First-principles data

* Ru(0001)-p(2×2)-O (θ = 1/4, hcp sites), I atom (bonded to Si, and to Ru of the surface) of intact adsorbed SiH2I2, at a coverage of 0.99/nm²: r²SCAN ΔSCF on r²SCAN+rVV10 geometries (remark: not checked against measurements; at best metastable, as a reacted form is lower) ΔBE(I 3d5/2) vs. I bonded to Si in SiH₂I₂(g) (adsorbate-free surface work function Φ added) -2.08 eV, I 3d5/2 BE shift, initial-state part (adsorbate-free surface WF added, reference: I bonded to Si in gas-phase SiH₂I₂) 0.72 eV, final-state relaxation contribution to the I 3d5/2 chemical shift from iodine bonded to silicon in the free SiH₂I₂ molecule, vacuum-referenced by adding the adsorbate-free surface's work function -2.80 eV
* pristine (0001) facet of α-phase Al₂O₃, I atom (bonded to Si) of intact adsorbed SiH2I2, at a coverage of 0.73/nm²: PBEsol ΔSCF on r²SCAN+rVV10 geometries (remark: not checked against measurements; at best metastable, as a reacted form is lower) E_B(I 3d5/2) − E_B(I 3d5/2, I bonded to Si in SiH₂I₂ gas) -1.39 eV
* pristine p(2×2)-reconstructed Si(100) with buckled dimers, I atom (bonded to Si, and to Si of the surface) of intact adsorbed SiI4, at a coverage of 0.85/nm²: r²SCAN ΔSCF on r²SCAN+rVV10 geometries (remark: not checked against measurements; at best metastable, as a reacted form is lower) E_B(I 3d5/2) − E_B(I 3d5/2, I bonded to Si in SiI₄ gas) -0.83 eV, initial-state component of the I 3d5/2 binding energy shift with respect to I bound to Si in gaseous SiI₄ 1.34 eV, final-state term of ΔBE(I 3d5/2) vs. gas-phase SiI₄ (reference I bonded to Si) -2.17 eV
* clean Ir(111), I atom (bonded to 3 Ir of the surface) of reacted HfI4 (split into HfI3 (on Ir) and I (on Ir)), at a coverage of 0.98/nm²: PBEsol ΔSCF on r²SCAN+rVV10 geometries (remark: not checked against measurements; other products may be lower) ΔBE(I 3d5/2) vs. I bonded to Hf in HfI₄(g) (adsorbate-free surface work function Φ added) -0.80 eV
* bare TiN(100), I atom (bonded to Hf, and to Ti of the surface; one of 4 alike) of intact adsorbed HfI4, coverage 0.86 per nm²: PBEsol ΔSCF on r²SCAN+rVV10 geometries (remark: not checked against measurements) ΔBE(I 3d5/2) vs. I bonded to Hf in HfI₄(g) (adsorbate-free surface work function Φ added) -3.22 eV